Simulation summary

Co$_{5}$Cu$_{3}$ intermetallic (space group R$\bar{3}$m), (0001)-plane biaxial strain: +0.75% by PBEsol -> lattice constant a 4.981 Å, lattice constant c 12.12 Å, density 9.282 g/cm³, mean distance to the nearest neighbour 2.480 Å, shortest distance from Co to its first shell of neighbours 2.480 Å, longest distance from Co to its first shell of neighbours 2.490 Å
Mn$_{2}$FeCo$_{4}$Ni$_{5}$ intermetallic (space group Pmm2), (001)-plane biaxial strain: +3% by PBEsol (remark: doubtful) -> energy relative to the unstrained cell 13.39 meV/atom